First-principles data

lone Pt adatom on 1.5% biaxially compressed Co(0001) by RPBE → nearest-neighbor Co distance at the lowest-energy site 2.43 Å, adatom z coordinate at its ground-state site, with the clean surface's topmost atom at z = 0 1.97 Å, Bader charge at the most stable site -0.48 e, unsigned Hirshfeld spin moment of the adatom in its ground-state adsorption site 0.57 μB, hcp-hollow energy minus fcc-hollow energy -0.116 eV